Calculated properties

Task: estimate the PBEsol result for TaW4 in I4/m, no. 87.
Answer: bulk modulus B 300 GPa

Task: estimate the r2SCAN result for Sc2Be15Si2 in R-3m, no. 166.
Answer: formation energy per atom -0.1 eV atom⁻¹